DFT results

According to PBEsol, UZrN2 (R-3m) has a heat of formation of -1.7 eV atom⁻¹.
At the r²SCAN level, Hf26Nb2Mo4C19N13 (P4/mmm) shows a heat of formation of -1.3 eV atom⁻¹.
According to r2SCAN+rVV10, silicon (Pbam) has a heat of formation of 0.0 eV atom⁻¹.
According to r2SCAN+rVV10, ordered WTeSe0.5S0.5 (P-1) has a heat of formation of -0.3 eV atom⁻¹.
According to r2SCAN+U, Cu2Mg22MnO28 (C2/m) has a heat of formation of -2.7 eV atom⁻¹.
According to r2SCAN+rVV10, AgAu2In3O6 (C2/m) has a heat of formation of -1.2 eV atom⁻¹.
At the r²SCAN level, strontium aluminate (C2) shows a heat of formation of -3.3 eV atom⁻¹. As measured, SrAl2O4 (P21) has a formation enthalpy of -2340.5 kJ/mol (298 K).
At the r²SCAN level, K2PdSi5S12 (P4/mbm) shows a heat of formation of -0.9 eV atom⁻¹.
At the r2SCAN+U level, olivine magnesium manganese silicate shows a heat of formation of -2.9 eV atom⁻¹.
At the r2SCAN+rVV10 level, ThZr4Ti2TcSe16 (C2/m) shows a heat of formation of -1.3 eV atom⁻¹.
At the r²SCAN level, Ba2HgWO6 (I4/m) shows a heat of formation of -2.4 eV atom⁻¹.
At the r2SCAN+U level, Li4Mn2V3Sb3O16 (Cm) shows a heat of formation of -2.1 eV atom⁻¹.
According to r²SCAN, ZrTe2O8 (P2) has a heat of formation of -1.7 eV atom⁻¹.
At the r²SCAN level, LaNi2P2 (I4/mmm) shows a heat of formation of -1.1 eV atom⁻¹.
At the r2SCAN+rVV10 level, ScAgSi (F-43m) shows a heat of formation of -0.4 eV atom⁻¹.
At the r²SCAN level, Sc7B2N5H2 (R3m) shows a heat of formation of -1.7 eV atom⁻¹.
At the r2SCAN+rVV10 level, KMgSnSbO6 (P-3) shows a heat of formation of -2.0 eV atom⁻¹.
According to r²SCAN, BeSc2S4 (Pnma) has a heat of formation of -1.9 eV atom⁻¹.
According to r²SCAN, hollandite BaRu6O12 (P4/n) has a heat of formation of -1.4 eV atom⁻¹.
According to r²SCAN, MgZn3Se4 (P-43m) has a heat of formation of -1.0 eV atom⁻¹.
At the r²SCAN level, Zn3BN3 (R3c) shows a heat of formation of -0.3 eV atom⁻¹.
According to r²SCAN, SrY4Si3O13 (P-3) has a heat of formation of -3.6 eV atom⁻¹.
According to r²SCAN, Zn2Be2Se3S (Pmn21) has a heat of formation of -0.9 eV atom⁻¹.
At the r²SCAN level, PdHf7O16 (P1) shows a heat of formation of -3.3 eV atom⁻¹.